compound & symmetry & case & theory & remark & result \\
\hline
orthorhombic sodium terbium oxide NaTbO$_2$ & Imma, no. 74 & - & PBEsol & - & cell volume per atom 13.4 Å³ per atom \\
orthorhombic Sn$_3$GeO$_8$ & C222, no. 21 & - & HSE06 & - & calculated E$_g$ (direct) 3.377 eV; hole eff. mass (directional harmonic avg.) 3.002 m0; VRH shear modulus G 64.27 GPa; Young's modulus (Voigt–Reuss–Hill average) 172.0 GPa; Poisson's ratio from the Hill-averaged bulk and shear moduli 0.338; polycrystalline longitudinal elastic wave velocity v$_l$ 6.577 km/s \\
monoclinic C$_{12}$F$_8$N$_4$O$_2$ & C2/m, no. 12 & - & MGGAC & doubtful & hole eff. mass (directional harmonic avg.) 4.943 m0 \\
hexagonal manganese iron germanide MnFeGe & P6$_3$/mmc, no. 194 & at a pressure of 9 GPa & PBEsol+DMFT & - & maximum PM-phase persistent d-shell moment 2.453 Bohr magnetons; largest unscreened (instantaneous) d-shell local moment 2.877 Bohr magnetons \\
tetragonal palladium nickel indium antimonide PdNiInSb & P4mm, no. 99 & - & HSE06 & doubtful: it includes the strain energy of another functional's geometry & formation energy per atom -0.29 eV atom⁻¹ \\
monoclinic Pb$_3$Sb$_2$O$_8$ & C2/m, no. 12 & - & r2SCAN+rVV10 & - & formation energy per atom -1.39 eV atom⁻¹ \\
Pb5GeO8 & P-1 & - & LAK & - & absorption edge at α = 10 μm⁻¹ 2.956 eV; R at 589 nm 19.41 %; index of refraction at 589 nm 2.575; k (589 nm) 0.000; index of refraction at 193 nm 1.747; k (193 nm) 1.463 \\
rocksaline MgWN$_2$ & - & biaxially strained by +1% in the (0001) plane & r2SCAN & - & calculated E$_g$ (direct) 1.802 eV \\